Within r2SCAN meta-GGA, Sn₃SSe₂ (#12) is found to have a mean atomic volume of 26.3 A^3/atom. Within mBEEF, LuAlTa₂O₈ (#65) is found to have a direction-averaged hole mass mh (harmonic mean) of 2.807 mₑ. Within r2SCAN meta-GGA, V₄GaGe (#123) (+2% biaxial strain in the (001) plane, other dimensions held) is found to have a lowest zone-center optical phonon frequency (negative if imaginary) of 126.7 cm⁻¹. Within DFT-LDA, CuAgMnSbS4 (I-4) (remark: doubtful: it includes the strain energy of another functional's geometry) is found to have an E_form of -0.22 eV atom⁻¹. Ba₃B₂Ti₃O₁₂ (#189) (+0.8% biaxial strain in the (0001) plane) was studied in HISS, where its calculated electronic band gap equals 4.48 eV. Within r2SCAN meta-GGA, K₄InI₃Br₂ (#12) (+2% uniaxial strain along [010]) is found to have a mean atomic volume of 41.7 A^3/atom. Sc₄Zr (#87) was studied in DFT (PBEsol), where its E_form equals 0.02 eV atom⁻¹. TaRuRh2 (P4/mmm) was studied in DFT (PBEsol), where its bulk elastic modulus equals 298 GPa.